Ti₂PdPtCu₂In₂ in P4̄m2 was studied in r2SCAN, where its mean Ti Bader volume equals 10.5 Å³, its mean Pd Bader volume equals 20.1 Å³, its mean Pt Bader volume equals 22.7 Å³, its mean Cu Bader volume equals 14.6 Å³ and its mean In Bader volume equals 16.6 Å³.
Within r²SCAN+rVV10, C₈H₉CoNO₆ in P1̄ is found to have a formation energy from the elements of -0.6 eV/atom.
NaBa₂CeSe₄ in P2/m was studied in r²SCAN+rVV10, where its formation energy from the elements equals -2.1 eV/atom.
Within r²SCAN+rVV10, Cs2NaRhBr6 in P-3m1 is found to have an average Bader charge of Cs of 0.86 e, an average Bader charge of Na of 0.86 e, an average Bader charge of Rh of 0.72 e and an average Bader charge of Br of -0.55 e.
Within r2SCAN, Ti₅Mo₄In in P4/mmm is found to have a formation energy from the elements of -0.1 eV/atom.
Within r²SCAN+rVV10, GaSnBiTe in R3m is found to have a 6s-projected electron count per Bi site in the occupied bands of 1.8, a centroid of the occupied Bi 6s PDOS (EF = 0) of -10.78 eV, a 6p-projected electron count per Bi site in the occupied bands of 3.2, a centroid of the occupied Bi 6p PDOS (EF = 0) of -2.50 eV, a 5s-projected electron count per Te site in the occupied bands of 1.7 and a centroid of the occupied Te 5s PDOS (EF = 0) of -11.89 eV.
Co₂ZnAl in P4/mmm was studied in r2SCAN, where its width of the energy range where the principal components of Re ε differ in sign equals 0.00 eV and its mean interband ε″ (800–2500 nm) equals 20.
Cs2InF6 in P63mc was studied in r2SCAN, where its dNN(In–F) equals 2.04 angstrom and its dNN(Cs–F) equals 3.10 angstrom.
La10S19 in P42/n was studied in r2SCAN, where its r2SCAN gap without SOC equals 0.98 eV.
La₂RhB₁₀ in Pbam was studied in r2SCAN, where its reflectance at 450 nm equals 35 %, its reflectance at 550 nm equals 39 %, its reflectance at 633 nm equals 42 % and its reflectance at 650 nm equals 43 %.
RbCr₃S₅ in C2/m was studied in r2SCAN, where its spacing between the uppermost valence band and the next one of like spin equals 0.00 eV.
Within HSE06, Tl3Zn2SnF9 in P-3m1 is found to have a theoretical minimum direct band gap of 3.90 eV, a theoretical band gap including spin-orbit coupling of 3.68 eV and a theoretical smallest same-k valence-to-conduction gap with SOC of 3.68 eV.